cubic ZnNi3K4F12 (space group Im-3m) by r2SCAN meta-GGA => largest spin moment on one atom 1.760 μB
rhombohedral InCo4Fe2Sb (space group R-3m), strained +2.25% in shear between [11-20] and [1-100] by DFT (PBE) => largest spin moment on one atom 2.938 μB, energy relative to the unstrained cell 1.413 meV/atom, shear stress 1.465 GPa